First-principles data

* diffusion of the pair of substitutional P and a vacancy on Ni sites along the (110) twin boundary in MnP-type NiSi: DFT (PBEsol) (remark: not checked against measurements; the defect's lowest form includes an antisite, and might come apart) ΔE<sub>seg</sub> (reference: same defect in bulk NiSi, negative = segregation favored) -0.72 eV